Crystal & Symmetry & System & Theory & Remark & Result \\
\hline
CHf$_2$N & R-3m & (10-14) surface plane, sites: 1 & RPA, on RPBE's structures & - & RPA adsorption energy of H 0.19 eV \\
MnP-type PtSi & - & (011) surface plane, sites: 1 & RPA, on RPBE's structures & - & RPA adsorption energy of H -0.72 eV \\
AlMn$_3$Pt$_4$ & I4/mmm & (001) surface plane, sites: 1 & RPA, on RPBE's structures & - & RPA adsorption energy of H -0.43 eV \\
NbPt$_6$Ti$_2$ & Immm & (110) surface plane, sites: 1 & RPA, on RPBE's structures & - & RPA adsorption energy of H -0.48 eV \\
AgIrSm$_2$ & P2$_1$/m & (001) surface plane, sites: 1 & RPA, on RPBE's structures & relaxed again to a volume 10% larger than its try's & RPA adsorption energy of H -0.17 eV \\
Ag$_3$Pd & Pmm2 & (001) surface plane, sites: 1 & RPA, on RPBE's structures & - & RPA adsorption energy of H -0.44 eV \\
CuNiPt$_2$ & P4/mmm & (111) surface plane, sites: 1 & RPA, on RPBE's structures & - & RPA adsorption energy of H -0.47 eV \\
1T-TiSeS & P3m1 & (0001) surface, sites: 1 & RPA, on RPBE's structures & - & RPA adsorption energy of H 0.37 eV \\
TiNi3-type ThPd3 & P63/mmc & (0001) surface, sites: 2 & RPA, on RPBE's structures & - & RPA adsorption energy of H -0.50 eV; E$_{ads}$^RPA(CO) -0.45 eV; ΔE_H* − ΔE_CO* at the RPA level -0.04 eV \\
CNTi$_2$ & P4/nmm & (001) surface plane, sites: 1 & RPA, on RPBE's structures & - & RPA adsorption energy of H 0.73 eV \\
BiNTi$_2$ & Pmmn & (001) surface plane, sites: 1 & RPA, on RPBE's structures & - & RPA adsorption energy of H 0.56 eV \\
Cs2I & P42/mnm & (100) surface, sites: 1 & RPA, on RPBE's structures & relaxed again to a volume 13% larger than its try's & RPA adsorption energy of H -0.18 eV \\
Al$_2$PdRu & Pmma & (001) surface plane, sites: 2 & RPA, on RPBE's structures & - & RPA adsorption energy of H -0.28 eV; E$_{ads}$^RPA(CO) -0.77 eV; ΔE_H* − ΔE_CO* at the RPA level 0.50 eV \\
Co$_3$Pd & P4/nmm & (001) surface plane, sites: 1 & RPA, on RPBE's structures & - & RPA adsorption energy of H -0.23 eV \\
NiSn & P6$_3$/mmc & (10-10) surface plane, sites: 1 & RPA, on RPBE's structures & - & RPA adsorption energy of H -0.45 eV \\
Ni$_2$PtSi$_6$ & C2/c & (010) surface plane, sites: 2 & RPA, on RPBE's structures & - & RPA adsorption energy of H 0.08 eV; E$_{ads}$^RPA(CO) -0.94 eV; ΔE_H* − ΔE_CO* at the RPA level 1.03 eV \\
Ag$_5$Cu & P-62m & (11-21) surface plane, sites: 1 & RPA, on RPBE's structures & relaxed again to a volume 8% larger than its try's & RPA adsorption energy of H -0.02 eV; E$_{ads}$^RPA(CO) -0.67 eV; ΔE_H* − ΔE_CO* at the RPA level 0.65 eV \\
GaRhZn$_2$ & Cmme & (011) surface plane, sites: 1 & RPA, on RPBE's structures & relaxed again to a volume 8% larger than its try's & RPA adsorption energy of H -0.26 eV \\
AlPt$_2$Zn & P4/mmm & (111) surface plane, sites: 2 & RPA, on RPBE's structures & - & RPA adsorption energy of H -0.19 eV; E$_{ads}$^RPA(CO) -0.69 eV; ΔE_H* − ΔE_CO* at the RPA level 0.50 eV \\
rock-salt ZrC & Fm-3m & (100) surface, sites: 1 & RPA, on RPBE's structures & - & RPA adsorption energy of H -0.47 eV \\
CaCoSi & P4/nmm & (001) surface, sites: 1 & RPA, on RPBE's structures & relaxed again to a c axis 16% longer than its try's & RPA adsorption energy of H -0.13 eV; RPA adsorption energy of N -1.19 eV; adsorption energy difference (H minus N) in the random phase approximation 1.06 eV \\